Within PBEsol, ThCr4La11N20 (space group No. 75) is found to have a net magnetic moment of 0.00 μB per atom.

vanadia (space group No. 62) was studied in r2SCAN+rVV10, where its net magnetic moment equals 0.00 μB per atom.

Within r2SCAN+rVV10, ZnRbHTe (space group No. 11) is found to have a net magnetic moment of 0.00 μB per atom.

Nb4In2N3 (space group No. 187) was studied in r2SCAN, where its net magnetic moment equals 0.00 μB per atom.